Simulation summary

orthorhombic SrMo2O7 in Ama2, orthorhombic; DFT (r2SCAN); atomic volume: 17 Å³ per atom
orthorhombic ordered Sr0.5Ca0.5HfO3 in Pmc2_1, orthorhombic; hybrid DFT (HSE06); computed smallest direct band-gap energy E_g,dir: 6.01 eV
tetragonal FeVF5 in P4_2/mnm, tetragonal; r2SCAN+U; ρ_calc: 3.74 g cm⁻³; energy above the convex hull of competing phases: 38 meV per atom
(110) orthorhombic VPdAu surface in Imm2, orthorhombic; DFT (r2SCAN); specific surface energy: 1.4 J/m^2